Computed values

| Formula | Functional | Remark | Isochoric specific heat capacity from harmonic phonons at 100 K [J/g·K] | Isochoric specific heat capacity from harmonic phonons at 150 K [J/g·K] | Isochoric specific heat capacity from harmonic phonons at 200 K [J/g·K] | Isochoric specific heat capacity from harmonic phonons at 250 K [J/g·K] | Isochoric specific heat capacity from harmonic phonons at 300 K [J/g·K] | Isochoric specific heat capacity from harmonic phonons at 400 K [J/g·K] |
|---|---|---|---|---|---|---|---|---|
| amorphous Ti39Hf31Zr19Nb11 oxide | r2SCAN+rVV10 | a learned potential made the glass | 0.160 | 0.251 | 0.324 | 0.379 | 0.419 | 0.471 |